First-principles data

Task: estimate the LAK on r2SCAN geometries result for an O atom (neighbours Ga at 1.91 Å (which has 3 O), Zn at 2.01 Å (4 O), Zn at 2.09 Å (4 O), Zn at 2.11 Å (4 O); 3.04 Å from the defect) at an O vacancy holding one H (charge 0; as H on metal; the missing O was bonded to 1 Ga and 2 Zn; nearest metals Ga at 1.6 Å, Zn at 1.9 Å, Zn at 1.9 Å, Zn at 2.9 Å and Ga at 3.2 Å) in non-crystalline Ga-Zn oxide of metal composition Ga:Zn = 1:5 (remark: not checked against measurements; a learned potential made the glass; it may ionize in a larger cell; this form is never the stable one in HSE06).
Answer: ¹⁷O Fermi contact term -54.7 MHz, smallest-magnitude principal component of the oxygen-17 hyperfine interaction -43.6 MHz, ¹⁷O HFC tensor principal value of intermediate magnitude -44.0 MHz and principal ¹⁷O hyperfine coupling constant of largest magnitude -76.5 MHz

Task: estimate the HSE06 on r2SCAN geometries result for an O atom (bonded to 1 In and 2 Ga; 3.67 Å from the defect) at an O vacancy (charge 0; the missing O was bonded to 1 In and 2 Ga; nearest metals Ga at 1.6 Å, Ga at 1.8 Å, In at 2.5 Å, Ga at 3.0 Å and Zn at 3.2 Å) in amorphous oxide with a metal composition of In:Ga:Zn = 1:3:2 (remark: such values missed their lab check; a learned potential made the glass).
Answer: NQCC C_Q for ¹⁷O 5.06 MHz

Task: estimate the PBEsol (partly with r2SCAN force constants) + T-matrix and Boltzmann transport result for Cl_C in β-SiC (1 × 10²⁰ cm⁻³ defects in the +2 charge state, 1 unpaired electron each, excluding scattering by free carriers) (remark: the same calculation in r2SCAN missed its lab check on dopants that give free carriers; the defect's scattering is probably a little low; leaves out scattering by the defect's spin or reorientation; may not be converged in the phonon mesh; from a small supercell, whose images affect the defect strongly).
Answer: κ_L at 200 K 350 W m-1 K-1, κ_L at 400 K 171 W m-1 K-1 and κ_L at 600 K 119 W m-1 K-1

Task: estimate the r2SCAN on HSE06 geometries result for Co on Ti's site in tetragonal SrTiO3 (space group I4/mcm) (charge -2, spin 3/2, about Ci symmetry, nucleus: Ti with 6 O at 1.82 to 2.05 Å, 3.85 Å from the atom with the most spin, mean of 2 alike) (remark: hardly checked against measurements for such a metal; some of the distortion may be the host's own; in a test radical the isotropic part was over 25% off the all-electron value).
Answer: A_iso(⁴⁷Ti) -1.54 MHz and A_dip(⁴⁷Ti) (A∥ = A_iso + 2A_dip) -0.24 MHz

Task: estimate the rev-vdW-DF2 result for Al(C2H5)3 adsorbed on Al-terminated γ-TiAl(110) precovered with 6.6 C2H5 per nm² (1.37 nm² surface supercell) (remark: the surface itself rearranges; an adsorbed state may be short-lived; may include a further rebuilding of the surface).
Answer: net Bader charge of the adsorbate 0.00 e, work function change upon adsorption, ΔΦ 0.14 eV and highest harmonic wavenumber of the adsorbate 2989 cm-1

Q: What does binary-encounter-Bethe (BEB) theory on G0W0 levels//ωB97X-D3(BJ) give for gaseous SnF2(OH) (name: difluoro(hydroxo)tin) (remark: not checked against measurements)?
A: The electron collisional ionisation rate coefficient in a Maxwellian plasma with kT_e = 2 eV is 7.2e-17 m³/s, the electron collisional ionisation rate coefficient in a Maxwellian plasma with kT_e = 3 eV is 7.9e-16 m³/s, the electron collisional ionisation rate coefficient in a Maxwellian plasma with kT_e = 5 eV is 6.6e-15 m³/s and the electron collisional ionisation rate coefficient in a Maxwellian plasma with kT_e = 10 eV is 4.2e-14 m³/s.

Task: estimate the HSE06 result for a nearest-neighbor Ca_Ga–Si_Ga pair in β-Ga₂O₃ (charge +1, spin 1/2, on the Ga site with 4 O at a mean 1.84 Å and the Ga site with 6 O at a mean 2.00 Å, about C1 symmetry, nucleus: Ga with 4 O at 1.83 to 1.87 Å, 4.28 Å from the atom with the most spin) (remark: the isotropic part lacks core polarization).
Answer: ⁶⁹Ga principal hyperfine coupling constant (smallest in magnitude) -3.86 MHz, ⁶⁹Ga principal hyperfine coupling constant (second largest in magnitude) -7.67 MHz and ⁶⁹Ga principal hyperfine coupling constant (largest in magnitude) -8.16 MHz

Q: What does r2SCAN give for a nearest-neighbor Be_Ga–Si_In pair in CuAu-I ordered InGaAs₂ (In and Ga in alternate (001) planes (the real alloy is mostly random), charge 0, C1 symmetry, atom: the defect's Si, with 4 As as neighbours)?
A: The largest principal self-force constant with all other atoms frozen is 11.2 eV/Å², the on-site force constant along the intermediate principal axis (all other atoms fixed) is 10.7 eV/Å² and the on-site force constant along the softest direction (all other atoms fixed) is 10.4 eV/Å².